Simulation summary

crystal  symmetry  functional  result
tetragonal UAsS  P4/nmm, no. 129  DFT (r2SCAN)  magnitude of the S quadrupole coupling constant 2.75 MHz; position of the highest-frequency peak in the sulfur NQR spectrum 1.37 MHz
monoclinic CsLi2UBr6  C2/c, no. 15  r2SCAN+U  magnitude of the Li quadrupole coupling constant 0.027 MHz; position of the highest-frequency peak in the lithium NQR spectrum 0.014 MHz
cubic Ba2FeSbO6  Fm-3m, no. 225  r2SCAN+U  magnitude of the O quadrupole coupling constant 6.74 MHz; position of the highest-frequency peak in the oxygen NQR spectrum 2.02 MHz
monoclinic Au8ZnGe2  C2/m, no. 12  DFT (r2SCAN)  magnitude of the Ge quadrupole coupling constant 18.6 MHz; position of the highest-frequency peak in the germanium NQR spectrum 3.04 MHz
tetragonal KMnSb  P4/nmm, no. 129  r2SCAN+rVV10  magnitude of the Mn quadrupole coupling constant 11.2 MHz; position of the highest-frequency peak in the manganese NQR spectrum 3.35 MHz; electric field gradient Vzz at Sb -0.37 ×10²¹ V/m²; electric field gradient asymmetry η at the antimony nucleus 0.00; magnitude of the Sb quadrupole coupling constant 4.87 MHz; position of the highest-frequency peak in the antimony NQR spectrum 1.46 MHz
monoclinic RbNaMgO2  C2/c, no. 15  DFT (r2SCAN)  magnitude of the Na quadrupole coupling constant 5.80 MHz; position of the highest-frequency peak in the sodium NQR spectrum 2.96 MHz; electric field gradient Vzz at Mg -2.26 ×10²¹ V/m²; electric field gradient asymmetry η at the magnesium nucleus 0.38; magnitude of the Mg quadrupole coupling constant 10.9 MHz; position of the highest-frequency peak in the magnesium NQR spectrum 3.18 MHz
RbBeRhSe3  Cmcm  DFT (r2SCAN)  magnitude of the Be quadrupole coupling constant 0.290 MHz; position of the highest-frequency peak in the beryllium NQR spectrum 0.161 MHz; electric field gradient Vzz at Rh -5.05 ×10²¹ V/m²; electric field gradient asymmetry η at the rhodium nucleus 0.83
Na2BaPbO4  I-42m  DFT (r2SCAN)  magnitude of the Ba quadrupole coupling constant 20.8 MHz; position of the highest-frequency peak in the barium NQR spectrum 10.4 MHz; electric field gradient Vzz at Pb 7.37 ×10²¹ V/m²; electric field gradient asymmetry η at the lead nucleus 0.00; electric field gradient Vzz at O 11.8 ×10²¹ V/m²; electric field gradient asymmetry η at the oxygen nucleus 0.12
Y6SbAs2S3  C2/m  DFT (r2SCAN)  magnitude of the As quadrupole coupling constant 14.7 MHz; position of the highest-frequency peak in the arsenic NQR spectrum 7.35 MHz
trigonal Ba3CrSb2O9  P-3m1, no. 164  r2SCAN+U  magnitude of the Sb quadrupole coupling constant 17.4 MHz; position of the highest-frequency peak in the antimony NQR spectrum 5.22 MHz
tetragonal MgVPd6  P4/mmm, no. 123  DFT (r2SCAN)  magnitude of the V quadrupole coupling constant 1.47 MHz; position of the highest-frequency peak in the vanadium NQR spectrum 0.314 MHz
monoclinic Ca2SnO2S2  C2/m, no. 12  DFT (r2SCAN)  magnitude of the S quadrupole coupling constant 12.5 MHz; position of the highest-frequency peak in the sulfur NQR spectrum 6.33 MHz
tetragonal NbCoGa5  P4/mmm, no. 123  DFT (r2SCAN)  magnitude of the Co quadrupole coupling constant 12.8 MHz; position of the highest-frequency peak in the cobalt NQR spectrum 2.75 MHz
Sc4PdGa  Cm  DFT (r2SCAN)  magnitude of the Ga quadrupole coupling constant 34.6 MHz; position of the highest-frequency peak in the gallium NQR spectrum 18.7 MHz
monoclinic C12H16N2O6S2  P21/c, no. 14  r2SCAN+rVV10  magnitude of the S quadrupole coupling constant 2.43 MHz; position of the highest-frequency peak in the sulfur NQR spectrum 1.36 MHz
orthorhombic BaScF5  Immm, no. 71  DFT (r2SCAN)  magnitude of the Sc quadrupole coupling constant 22.6 MHz; position of the highest-frequency peak in the scandium NQR spectrum 4.51 MHz